r2SCAN+SOC predicts that TiNb₂ (Cmcm) (under biaxial strain of -1% in the (100) plane) has an electronic DOS in a window of about ±0.2 eV centered on the Fermi energy of 1.370 states/eV per atom.
MS-PBEl gives Ag₂AuIn₄ (C2/m) an electronic DOS in a window of about ±0.2 eV centered on the Fermi energy of 0.385 states/eV per atom.
r2SCAN predicts that Mo2Si (P-31m) (+1.5% biaxial strain in the (0001) plane, other dimensions held) has an electronic DOS in a window of about ±0.2 eV centered on the Fermi energy of 0.443 states/eV per atom, an elastic strain energy of 7.570 meV/atom and an average in-plane normal stress (+ tensile, − compressive) of 4.681 GPa.
r2SCAN gives Hf₂AlSi₂ (Immm) an electronic DOS in a window of about ±0.2 eV centered on the Fermi energy of 0.389 states/eV per atom.
r2SCAN predicts that Hg₂BeTe₃ (P-3m1) has an electronic DOS in a window of about ±0.2 eV centered on the Fermi energy of 0.512 states/eV per atom.
PBEsol predicts that hexagonal close-packed Pd has an electronic DOS in a window of about ±0.2 eV centered on the Fermi energy of 2.378 states/eV per atom, an average Fermi velocity of 2.504 10⁵ m/s and an energy relative to the body-centred cubic (bcc) structure of -18.92 meV/atom.
r2SCAN predicts that YNi₂Mg₃ (P6/mmm) has an electronic DOS in a window of about ±0.2 eV centered on the Fermi energy of 0.592 states/eV per atom.
SOGGA gives Sr₂Pt₃AuSn₄ (P-4m2) (remark: doubtful) an electronic DOS in a window of about ±0.2 eV centered on the Fermi energy of 0.398 states/eV per atom.
PBEsol predicts that HfFePd₆ (P4/mmm) (under biaxial strain of -2.4% in the (001) plane) has an electronic DOS in a window of about ±0.2 eV centered on the Fermi energy of 0.495 states/eV per atom, a spin polarization ratio near the Fermi energy of -21.99 %, a largest local magnetic moment (spin contribution) of 3.317 Bohr magnetons, a magnetocrystalline anisotropy per atom (positive favours an easy axis over an easy plane) of 0.017 meV/atom, a Ku of 0.185 MJ/m³ and an orbital magnetic moment of the most magnetic element of 0.082 Bohr magnetons.
HSE12s predicts that cubic CaRuO3 (Pm-3m) has an electronic DOS in a window of about ±0.2 eV centered on the Fermi energy of 0.156 states/eV per atom, a spin polarization ratio near the Fermi energy of -100 % and a largest local magnetic moment (spin contribution) of 1.282 Bohr magnetons.
rSCAN gives Zr3NbAl2N2 (P3m1) an electronic DOS in a window of about ±0.2 eV centered on the Fermi energy of 0.454 states/eV per atom.
r2SCAN predicts that PtNi6Au (P4/mmm) (-1.5% biaxial strain in the (001) plane) has an electronic DOS in a window of about ±0.2 eV centered on the Fermi energy of 1.279 states/eV per atom, a spin polarization ratio near the Fermi energy of -75.79 % and a largest local magnetic moment (spin contribution) of 0.788 Bohr magnetons.
HLE17 gives KReF₆ (Fm-3m) (remark: doubtful: the average over energy may be far from the value at the Fermi level itself, and can even change the other way) an electronic DOS in a window of about ±0.2 eV centered on the Fermi energy of 1.039 states/eV per atom.
PBEsol gives Sc2SbS (R-3m) (on the lattice of Sc2BiS) an electronic DOS in a window of about ±0.2 eV centered on the Fermi energy of 0.495 states/eV per atom and an average Fermi velocity of 4.586 10⁵ m/s.
SG4 predicts that TaRu (P4/mmm) (uniaxial strain ε = +0.75% along [001]) has an electronic DOS in a window of about ±0.2 eV centered on the Fermi energy of 0.981 states/eV per atom, an average Fermi velocity of 4.978 10⁵ m/s, an elastic strain energy of 0.280 meV/atom and an applied uniaxial stress (σ > 0 for tension) of 1.307 GPa.
PBEsol predicts that Hf₂CoPd₃Ge₃ (Amm2) has an electronic DOS in a window of about ±0.2 eV centered on the Fermi energy of 0.583 states/eV per atom.
HSE06 gives Mo₅Ag₂ (C2/m) (same cell size and shape as Mo₅Cu₂) an electronic DOS in a window of about ±0.2 eV centered on the Fermi energy of 0.494 states/eV per atom.
PBEsol+D3(BJ) predicts that Ga₂AlN₂P (P3m1) (P = 10 GPa) has an electronic DOS in a window of about ±0.2 eV centered on the Fermi energy of 0.096 states/eV per atom.
LDA gives Pt7Cu (Fm-3m) (+3% biaxial strain in the (001) plane, other dimensions held) an electronic DOS in a window of about ±0.2 eV centered on the Fermi energy of 1.378 states/eV per atom.
r2SCAN predicts that RhSn₂ (I4/mcm) (under biaxial strain of +1% in the (001) plane) has an electronic DOS in a window of about ±0.2 eV centered on the Fermi energy of 0.368 states/eV per atom and an average in-plane normal stress (+ tensile, − compressive) of 2.170 GPa.
LAK gives Ni₃SbI₃ (Pm) an electronic DOS in a window of about ±0.2 eV centered on the Fermi energy of 0.928 states/eV per atom.
MS0 predicts that ScTi₂AlO₆ (R3) has an electronic DOS in a window of about ±0.2 eV centered on the Fermi energy of 0.457 states/eV per atom, a spin polarization ratio near the Fermi energy of 100 % and a largest local magnetic moment (spin contribution) of 0.862 Bohr magnetons.
HISS predicts that CuSnBi (R-3m) (P = 6 GPa) (remark: doubtful) has an electronic DOS in a window of about ±0.2 eV centered on the Fermi energy of 0.283 states/eV per atom.
TASK predicts that CuNiS₂ (P6₃/mmc) has an electronic DOS in a window of about ±0.2 eV centered on the Fermi energy of 0.616 states/eV per atom.